polar orthorhombic (Pca21) ZrO2 with Al on 3.12% of the cation sites and V on 3.12% of the cation sites, stress-free, one quasi-random Zr30AlVO64 cell by r²SCAN+rVV10 → effective number of nearest neighbors of Al 5.1, mean interatomic distance from Al to its bonded neighbors 1.939 angstrom, effective number of nearest neighbors of Zr 6.5, mean interatomic distance from Zr to its bonded neighbors 2.136 angstrom, effective number of nearest neighbors of V 4.8, mean interatomic distance from V to its bonded neighbors 1.841 angstrom
amorphous In-Ga-Zn oxide (In:Ga:Zn = 3:1:2), H atom (neighbours Ga at 1.60 Å (which has 3 O), In at 2.22 Å (4 O), In at 2.39 Å (5 O); nearest O at 2.49 and 2.71 Å) at an O vacancy holding one H (charge -1; as H on metal; the missing O was bonded to 3 In and 1 Ga; nearest metals In at 2.0 Å, Ga at 2.1 Å, In at 2.2 Å, In at 2.2 Å and Zn at 3.3 Å) by HSE06 on r²SCAN geometries (remark: such values missed their lab check, which had only other elements; a learned potential made the glass; it may ionize in a larger cell; metals trap two of the electrons, and in HSE06 such forms are almost never as stable as charge +1) → C_Q(²H) 0.069 MHz, EFG tensor asymmetry 0.32
L10 TiAl(101) / 7 atomic planes of N-terminated rock-salt TiN(111) / L10 TiAl(101) junction, stack order bottom-up, domain matching of 2:4:2 surface cells, strains within 4%, close-packed directions coincident, electrodes aligned by DFT-r2SCAN (remark: an idealized interface) → net Bader charge on the lower TiAl per unit interface area 15.8 e/nm², total Bader net charge of the TiN divided by cross-sectional area -31.6 e/nm², areal net Bader charge of the upper TiAl 15.8 e/nm²
H-saturated 3C-SiC(001) (2×1) surface, reaction SiH3(g) + H* → SiH4(g) (abstraction by a radical) at a surface Si atom, lateral cell area of 1.52 nm² by ωB97M-V//r²SCAN+rVV10 (remark: r2SCAN+rVV10 missed its lab check on barriers; a barrierless path may exist) → barrier height referenced to the adsorbed state 0.36 eV, E$_{TS}$ relative to separated reactants 0.08 eV, ΔE‡_rev (adsorbed products) 0.47 eV, overall kinetic barrier for reaction and desorption (largest cumulative climb between any state and a later one) 0.36 eV
amorphous InGaO_x (In/Ga = 1/5), In atom (bonded to 6 O; to 5 O without the defect; 2.86 Å from the defect) at interstitial H (charge +1; as a hydroxyl; nearest metals Ga at 2.4 Å, Ga at 2.6 Å, Ga at 2.7 Å, In at 2.8 Å and In at 2.9 Å) by LAK on r²SCAN geometries (remark: such values missed their lab check, which had only other elements; a learned potential made the glass; the sign means little, as η is near 1) → QCC C_Q for In-115 -167 MHz
amorphous SiO$_2$ surface model (OH coverage = 4.1 nm⁻²), band of the symmetric Si-O stretch of O bonded to two Si (mixed with the Si-C stretch of CH2 bonded to C and Si; the lower in wavenumber of 2 such; one mode per cell) at the reacting site after the step O-H* + O-Si(nPr)Cl2* → (O)2Si(nPr)Cl* + HCl (earlier: Si(nPr)Cl3 binds at O-H and loses Cl as HCl), A$_{cell}$ = 1.5 nm² by r²SCAN+rVV10 (remark: not checked against measurements; one small patch, and a learned potential made the glass; the product may have lower forms; less sure, as it couples to atoms that were held) → integrated IR absorption intensity per cell, polarised along the surface normal 2.3 km/mol
OH⁻-induced splitting of SiF$_3$-OSi(OH)$_3$ (SiO$_2$ model cluster) at its Si–O bond under aqueous conditions, explicit solvation by 4 further H2O, 1 mol dm⁻³ etchant, associative mechanism as an alternative to the lowest route found by ωB97M-V/SMD//B3LYP-D4 (remark: this method missed its lab check; the vibrations don't confirm a saddle) → Gibbs free energy barrier at 25 °C (largest rise from the reactants or any preceding minimum) 67.2 kJ/mol
the reaction OCCH2CC(O)O* → CH2CC(O)O* + CO* on Ir(100) by RPBE//rev-vdW-DF2 → barrier height from the adsorbed reactant to the transition state 0.72 eV
conversion of adsorbed N$_2$H$_4$ to adsorbed NH$_2$NH plus adsorbed hydrogen on Rh(211) covered beforehand by 1.7 hfac per nm², 1.78 nm² cell, hfac: hexafluoroacetylacetonate by r²SCAN+rVV10//rev-vdW-DF2 (remark: the same calculation in rev-vdW-DF2 missed its lab check on clean surfaces' barriers; the layer has a lower arrangement that the search missed; the barrier may be too high, as the path starts above the reactants' lowest state; the layer rearranges into a higher form than its reference, and a lower one may exist; the search may have missed a lower arrangement of the layer; the slab's lower magnetic state isn't used; the clean surface's cell may differ in width) → change in apparent activation energy relative to the clean surface, both measured from the gas phase -0.01 eV
zinc-blende gallium arsenide, B$_\text{Ga}$–V$_\text{As}$, spin magnetic moments of 1 and 0 μB in charge states 0 and -1, respectively, metastable in charge state 0 by DD-r²SCAN (remark: the same atoms are lower as another defect; a lower electronic state was found; the pair isn't bound at some charges; one vibration describes it poorly; such barriers missed their lab check, and real ones can be far lower) → classical electron trapping barrier from configuration-coordinate potential energy curves, defect charge 0 before capture 0.01 eV, Marcus activation energy for electron capture by the defect in charge state 0 0.00 eV
O-deficient, Ba-doped monoclinic HfO$_2$ (P21/c), 6.25% of cation sites holding Ba and 3.12% of O sites empty for charge neutrality, film constrained in plane to the (111) net of the polar phase, biaxially strained by +2%, own lowest-energy orientation, alloy modeled by one Hf$_{30}$Ba$_2$O$_{62}$ SQS by DFT (LDA) (remark: not checked against measurements; the monoclinic phase is strongly distorted) → mean static relative permittivity at constant strain 31.2, static relative permittivity perpendicular to the film, strain fixed, long axis ~55° and twofold axis ~55° from the normal, normal in its acute angle 31.5, tr(ε$_∞$)/3 4.92, smallest principal component of the clamped static dielectric tensor 19.9, intermediate principal static dielectric constant (strain-clamped) 25.7, largest principal static dielectric constant at fixed strain 47.9
Ni(111) with a terrace Cl density of 1.2 per nm², etch step *Ni + *Cl → NiCl(g) (the Ni is an adatom, and takes Cl from the terrace), A = 0.83 nm² per surface cell by r²SCAN+rVV10 → ZPE correction to E$_a$ -0.01 eV